DFT results

AgCu [P4/nmm]
functional: HISS
density of states within about 0.2 eV of the Fermi level: 0.219 states/eV per atom

CoNi2Cu [R-3m], (11-20) surface, 7.4 Å film
functional: hybrid DFT (HSE06)
remark: doubtful: the run may have ended in a false, metastable or unconverged electronic or spin state
density of states within about 0.2 eV of the Fermi level: 0.229 states/eV per atom
spin polarisation near the Fermi level: 7.21 %
largest spin moment on one atom: 2.279 μB

V₇W₂Mo₂ [C2/m], (100) face, 5.4 Å slab
functional: DFT-PBEsol
density of states within about 0.2 eV of the Fermi level: 1.482 states/eV per atom

Fe₄Co [P-3m1], (10-10) face, 6.3 Å slab
functional: DFT (r2SCAN)
density of states within about 0.2 eV of the Fermi level: 0.685 states/eV per atom
spin polarisation near the Fermi level: -57.04 %
largest spin moment on one atom: 3.147 μB

Zr2Rh2Au [P4/mbm], (100) surface, 7.3 Å film
functional: HISS
remark: doubtful: the cells may differ in a second way, such as a distortion that only some of them made, so their differences needn't come from the stated change
density of states within about 0.2 eV of the Fermi level: 0.556 states/eV per atom

PdAg₅Sn₂ [P3m1], (11-20) face, 6.1 Å slab
functional: hybrid DFT (HSE06)
density of states within about 0.2 eV of the Fermi level: 0.242 states/eV per atom

Ti₂NbSb [P4/mmm]
functional: r2SCAN+SOC
density of states within about 0.2 eV of the Fermi level: 0.749 states/eV per atom
mean Fermi velocity: 3.289 10⁵ m/s

Ba₂Pd₆GeAs [R-3m], (11-20) face, 6.7 Å slab
functional: DFT (r2SCAN)
density of states within about 0.2 eV of the Fermi level: 0.411 states/eV per atom